{"compound": "Nb3Co", "space_group": "Pm-3n, cubic", "system": "neutral Nb antisite on the Co site, supercell size: 32 atoms, chemical potential limit: Nb-rich", "method": "MS-B86bl", "remark": "doubtful: it includes the strain energy of another functional's geometry", "E_f [eV]": 0.6}
{"compound": "Ta4Mo2RuCo", "space_group": "R-3m, rhombohedral", "system": "neutral Mo antisite on the Ta site (next to 3 Co, 4 Mo and 1 Ru), 32-atom simulation cell, with respect to the elemental phases", "method": "PET-OMat-S (machine-learned potential)", "E_f [eV]": 0.8}
{"compound": "HfBr2I2", "space_group": "P2/c, monoclinic", "system": "neutral Br-site vacancy, 30-atom simulation cell, with respect to the elemental phases", "method": "PBEsol", "remark": "doubtful: it includes the strain energy of another functional's geometry", "E_f [eV]": 3.0}
{"compound": "Cd3STe2", "space_group": "Imm2", "system": "neutral Li interstitial, 30-atom cell, from the pure elements", "method": "SCAN+rVV10", "remark": "doubtful: it includes the strain energy of another functional's geometry", "E_f [eV]": -0.3}
{"compound": "CoPt5", "space_group": "Amm2", "system": "neutral O interstitial, 36-atom cell, Co-rich", "method": "PBEsol", "E_f [eV]": 2.0}
{"compound": "MgCdZnO3", "space_group": "P2/m", "system": "neutral Mg-on-Zn antisite (site 1 of 2), 24-atom cell, from the pure elements", "method": "r2SCAN+D3(BJ)", "E_f [eV]": -2.9}
{"compound": "GaAl4B3N8", "space_group": "Cm", "system": "neutral N vacancy (site 5 of 8), 48-atom cell, from the pure elements", "method": "r²SCAN", "E_f [eV]": 5.4}
{"compound": "Hf5In3", "space_group": "Cmmm", "system": "neutral In vacancy (next to 10 Hf and 2 In), 32-atom cell, Hf-rich", "method": "r²SCAN", "E_f [eV]": 2.7}
{"compound": "PbB2ZrO6", "space_group": "R-3, rhombohedral", "system": "neutral B-site vacancy, 30-atom simulation cell, with respect to the elemental phases", "method": "MACE-MPA-0 (machine-learned potential)", "E_f [eV]": 8.9}
{"compound": "Mg3HfPd4", "space_group": "P4/mmm, tetragonal", "system": "neutral Mg antisite on the Pd site (next to 8 Mg and 6 Pd), 32-atom simulation cell, with respect to the elemental phases", "method": "r2SCAN+rVV10", "remark": "doubtful: it includes the strain energy of another functional's geometry", "E_f [eV]": 1.2}
{"compound": "ordered InP0.5As0.5", "space_group": "Pm, monoclinic", "system": "neutral As-site vacancy (site 1 of 3), 24-atom simulation cell, with respect to the elemental phases", "method": "r²SCAN", "E_f [eV]": 2.8}
{"compound": "SrAu4Sn", "space_group": "F-43m, cubic", "system": "neutral Sn-site vacancy, 24-atom simulation cell, with respect to the elemental phases", "method": "HSE06", "remark": "doubtful: it includes the strain energy of another functional's geometry", "E_f [eV]": 0.8}